Calculated properties

rhombohedral La1 Lu1 O3 in R3c / r²SCAN / net moment 0.0 μB per atom
NaTl2LuF6 in Pmma / r²SCAN / energy of formation -3.1 eV per atom
rutile CrO2, transition: Curie / r2SCAN linear response, mean field / mean-field Curie temperature by linear response 1053 K
AlU3O6(OH)6 in R-3 / r2SCAN+U / calculated least direct gap 2.43 eV
monoclinic V4Cr2C3H3 in C2/m / r²SCAN / bulk modulus 221 GPa
TlScAlF7 in P-1 / HSE06 / calculated band gap 5.6 eV
HfS2 in P63mc / DD-RSH-CAM with spin-orbit coupling / calculated band gap 2.2 eV [experiment: HfS2 (P-3m1): band gap 1.96 eV (n-type)]
β-BaCu4S3 / r2SCAN+rVV10 / energy of formation -0.8 eV per atom
tetragonal F2 O4 S1 Sr2 in I-42m / r²SCAN / energy of formation -2.9 eV per atom
Cs2Li4Te3 in I4/mmm / HSE06 / calculated band gap 3.1 eV
orthorhombic Cs1 Fe1 O4 P1 in Pnma / r²SCAN / density 3.87 g/cm³ / energy above competing phases 15 meV/atom / cohesive energy 5.04 eV/atom
Sr3Ge4O7Se4 in Cm / r²SCAN / density 4.15 g/cm³ / cohesive energy 4.66 eV/atom
monoclinic O3 Rb4 Zn1 in C2/c / GGA-PBE / calculated band gap 1.4 eV
Na3Mn4N4 in P4/mmm / r²SCAN / largest atomic moment 2.71 μB / magnetisation 0.00 T / size of the spin polarisation at Fermi level 0.0 % / lead of parallel spins over the best other order -185.1 meV per magnetic atom
Tl4MgI6 in Im-3m / r2SCAN+rVV10 / net moment 0.0 μB per atom
orthorhombic H1 N3 Si2 in Cmc2_1 / GGA-PBE / volume 10 Å³ per atom